Simulation summary

| formula | case | theory | result |
|---|---|---|---|
| C11b-WSi₂ (112)[11̄0] STGB with interstitial C | most stable site, one solute atom per 0.82 nm² | r2SCAN | closest C-W separation at the solute atom 2.10 Å; closest C-Si separation at the solute atom 2.31 Å; Voronoi polyhedral volume of the C solute atom 10.9 Å³ |
| C at the W Σ3 (111) symmetric tilt GB with [11̄0] tilt axis (bcc) | most stable site, one solute atom per 0.70 nm² | r2SCAN | closest C-W separation at the solute atom 2.15 Å; q_Bader of the C solute -1.64 e; Voronoi polyhedral volume of the C solute atom 10.7 Å³ |